Calculated properties

Calculations on Rb2KScF6 (space group R3) (compare: structure) with RPBE yield a band gap in RPBE of 6.23 eV.

Calculations on TlInCl2 (space group Pnma) with G₀W₀@r2SCAN (with r2SCAN's spin-orbit coupling added) yield a theoretical least direct gap by G0W0 with spin-orbit coupling of 2.97 eV and a theoretical excess of the least direct gap over the band gap by G0W0 with spin-orbit coupling of 0.11 eV.

Calculations on AcBiFe2O6 (space group Cm) with r2SCAN+rVV10 yield a largest atomic moment of 3.71 μB, a magnetisation of 0.00 T and a lead of parallel spins over the best other order of -337 meV per magnetic atom.

With PBEsol, we obtain for AuCrO₂ (space group R-3m) a largest atomic moment of 2.24 μB, a magnetisation of 0.00 T and a lead of parallel spins over the best other order of -52 meV per magnetic atom.

With r2SCAN+rVV10, we obtain for lanthanum(III) iodide (space group P6₃/m) a density of 5.45 g/cm³, an energy above competing phases of 17 meV/atom and a cohesive energy of 3.87 eV/atom. As measured, LaI3 (Cmcm) has a cohesive energy of 3.67 eV per atom (heats of formation). As measured, LaI3 (orthorhombic, Cmcm) has a density of 5.6 g/cm³ (298 K).

Calculations on La₂CoSn₄ (space group P-1) (no spin) with r²SCAN yield a volume of 26.1 Å³/atom.

With r2SCAN+U, we obtain for CoPt₂ScO₆ (space group Imma) a shear modulus of 94 GPa and a Young's modulus of 247 GPa.

Calculations on K2Mn4S5 (space group C2/m) with r²SCAN yield a formation energy of -1.14 eV/atom.

With r²SCAN, we obtain for Mn₅Fe₂S₈ (space group P-42m) a magnetic moment of 1.00 μB/atom.

With r²SCAN, we obtain for MnGeTe₃ (space group C2/m) a volume of 30.3 Å³/atom.

Calculations on tripotassium orthovanadate (space group P2₁3) with DD-r2SCANH yield a theoretical band gap of 7.98 eV.

With HSE06, we obtain for Ru₂Se₃Br (space group R-3) a theoretical band gap of 0.84 eV.